{"formula": "MgPbSnSe3", "sg": "P3m1", "case": "(11-20) surface, 4.1 Å film", "xc": "WC", "ionization potential (IP) [eV]": 5.09}
{"formula": "Cu3ZrHf", "sg": "Cmcm", "case": "(010) facet, 12.6 Å thick film", "xc": "r²SCAN", "density of states within about 0.2 eV of the Fermi energy [states/eV per atom]": 0.515}
{"formula": "Ti3MoC3", "sg": "Cmcm", "xc": "r²SCAN", "density of states within about 0.4 eV of the Fermi energy [states/eV per atom]": 0.330}
{"formula": "Ir5Sn7", "sg": "I4mm", "case": "Co substituting for Ir (9-fold site), 1 in 15", "xc": "PBEsol", "substitution energy [eV]": 0.37}
{"formula": "Ir2ErSi2", "sg": "I4/mmm", "case": "Rh-for-Ir substitution (Rh_Ir), x_Rh = 25%", "xc": "PBEsol", "density of states within about 0.4 eV of the Fermi energy [states/eV per atom]": 1.186, "spin polarisation near the Fermi level [%]": -73.26, "total magnetization of the cell [μB]": 4.953, "maximum spin magnetic moment on a single atom [μB]": 2.543}
{"formula": "RbFr2Sb", "sg": "P6_3/mmc", "case": "(0001) facet, 12.0 Å thick film", "xc": "r²SCAN", "computed E_g (direct) [eV]": 0.542}
{"formula": "NbTi2Cr2N5", "sg": "I4mm", "case": "neutral Cr vacancy (V_Cr) (site 2 of 2), 50 atoms per supercell, pure elements as reference", "xc": "PBEsol", "remark": "not the ground state", "ΔE_f [eV]": 0.72}
{"formula": "Nb2TaSi6", "sg": "C222", "case": "(001) facet, 19.7 Å thick film", "xc": "PBEsol", "surface energy σ [J m⁻²]": 2.50}
{"formula": "Sr3BaSi8", "sg": "P-3m1", "xc": "PET-MAD-S 1.6 (machine-learned potential)", "Hill-averaged shear modulus G_H [GPa]": 31.90, "Hill-averaged Young's modulus [GPa]": 79.58, "C11 [GPa]": 108.3, "C12 [GPa]": 38.46, "C13 [GPa]": 35.97, "C33 [GPa]": 58.32}
{"formula": "Ti3Ir2PdZnIn2", "sg": "Amm2", "xc": "LDA", "R(589 nm) [%]": 56.75, "index of refraction at 589 nm": 3.496, "imaginary refractive index (589 nm)": 3.481, "index of refraction at 193 nm": 1.327, "imaginary refractive index (193 nm)": 2.017}
{"formula": "Ni6AuZn5", "sg": "P2/m", "case": "(001) surface, 18.7 Å film", "xc": "HSE06", "remark": "doubtful: the cell's symmetry or starting geometry may have kept it from a lower structure", "workfunction [eV]": 4.72}
{"formula": "CuNiCo", "sg": "P4/nmm", "case": "(100) facet, 4.9 Å thick film", "xc": "rev-vdW-DF2", "workfunction [eV]": 4.69}